half-Heusler ScAuSn (F-43m), (110) surface, 9.2 Å film by HSE → EA 3.87 eV
wulfenite (PbMoO4) (I41/a), (001) surface, 9.2 Å film by r²SCAN+rVV10 → EA 4.35 eV
AlOCl (Pmmn), 2D form, 3-layer stack by HSE06@PBE → EA 1.60 eV
BeZn₃S₃Se (P3m1), (112̄0) face, 5.6-Å-thick slab by HSE03 → EA 3.12 eV